Computed values

| compound | space group | theory | remark | energy of mixing from SrTiO3 and SrTaO3 in the Pm-3m structure [meV/atom] |
|---|---|---|---|---|
| Sr2TaTiO6 | Fm-3m | revPBE | doubtful: the cell and its end members may not have kept one structure | -52.36 |